Crystal & Symmetry & System & Method & Remark & Result \\
\hline
ZrPtSe$_2$Te$_2$ & Cm & two-dimensional structure, number of layers: 1 & HSE06+D3(BJ) & doubtful: it includes the strain energy of another functional's geometry & formation enthalpy -0.65 eV/atom \\
Au2Al & - & (110) film, about 10 Å thick, with Ag for the outermost Au & DFT (PBEsol) & - & near-Fermi-level density of states (DOS, window half-width ≈ 0.2 eV) 0.274 states/eV per atom \\
YIrSn & Pnma & - & DFT-LDA & - & near-Fermi-level density of states (DOS, window half-width ≈ 0.4 eV) 0.555 states/eV per atom \\
(11-20) Ti$_3$VC$_2$P$_2$ surface & P3m1 & 6.2 Å thin film & r2SCAN meta-GGA & - & mean nearest-neighbor separation 2.113 Å; slab thickness between the outermost nuclei 5.288 Å; shortest interatomic contact 1.943 Å \\
(110) Ca$_4$ZnAl surface & P4/mmm & 13.0 Å thin film & r2SCAN meta-GGA & doubtful & near-Fermi-level density of states (DOS, window half-width ≈ 0.2 eV) 0.730 states/eV per atom \\
(001) Sr$_2$Pd$_2$In$_3$ surface & C2/m & 7.0 Å thin film & DFT (PBEsol) & doubtful & near-Fermi-level density of states (DOS, window half-width ≈ 0.2 eV) 0.790 states/eV per atom \\
MgPb$_3$Sn$_2$S$_6$ & P3m1 & substitutional Ag impurity at the Pb site (site 1 of 3), 1 of 9 replaced & DFT-LDA & doubtful: it includes the strain energy of another functional's geometry & substitutional energy 1.28 eV \\
Ca2PtO4 & Pbam & (100) surface, 14.3 Å film & r2SCAN+rVV10 & - & CBM depth below vacuum 3.78 eV \\
CaMgAgAu$_4$ & I-4m2 & - & DFT-LDA & - & calculated E$_{gap}$ 0.00 eV \\
(100) Ag$_2$CuSbSe$_4$ surface & I-42m & 5.7 Å thin film & rev-vdW-DF2 & - & workfunction 5.01 eV \\
TiMn2Pt & P4/mmm & Mo substituting for Ti, 1 in 8 & MACE-MPA-0 (machine-learned potential) & - & substitutional energy 1.01 eV \\
AgInTiS$_3$ & - & (010)-oriented slab, thickness ≈ 8 Å, indices referred to the ordered cell, Li substituted for the outermost In & HISS & doubtful: this k-mesh is coarse for a metal & CBM depth below vacuum 3.96 eV \\
ScRu2Ga2 & P4/mbm & Ge substituting for Ga, 1 in 12 & HSE06 hybrid DFT & - & near-Fermi-level density of states (DOS, window half-width ≈ 0.4 eV) 0.304 states/eV per atom \\
(100) ordered Mg$_{0.75}$Zn$_{0.25}$O surface & P4/nmm & 6.0 Å thin film & rVV10 & doubtful: it includes the strain energy of another functional's geometry & specific surface energy 2.16 J m⁻² \\
InGa$_5$AlAs$_7$ & R3m & neutral vacancy on the As sublattice (site 7 of 7), pure-element reservoirs, 42-atom supercell & r2SCAN meta-GGA & doubtful & energy of formation 3.77 eV \\
(101) Co$_2$Pt$_3$Cu surface & P4/mmm & 10.4 Å thin film & SevenNet-l3i5 (machine-learned potential) & - & specific surface energy 1.83 J m⁻² \\
(010) TaMn$_2$B$_4$ surface & Immm & 7.8 Å thin film & HSE06 hybrid DFT & - & magnetic moment 0.82 μB per atom \\
SrPd2Ga3 & P6/mmm & neutral Ga vacancy, 36-atom cell, from the pure elements & DFT (PBEsol) & - & energy of formation 1.43 eV \\
TaIrCoAl & R3m & - & DFT (PBEsol) & - & lattice parameter along the a axis 4.301 Å; unit-cell parameter c 10.52 Å \\
Mn$_2$Fe$_2$PdNi & Amm2 & - & HSE12s & - & magnetic moment 2.50 μB per atom \\
BaSr$_2$Te$_2$S & C2/c & - & HSE06 hybrid DFT & - & formation enthalpy -2.05 eV/atom \\
(001) FeAu$_4$ surface & I4/mmm & 9.9 Å thin film & DFT (PBEsol) & - & magnetic moment 0.60 μB per atom \\
NiBiTe & P3m1 & - & DFT (PBEsol) & - & lowest ω$_{opt}$(Γ) (< 0 if imaginary) 84.24 1/cm \\
CsRbHg3Sn2S8 & P1 & - & DFT (PBEsol) & - & electron effective mass 0.29 m₀ \\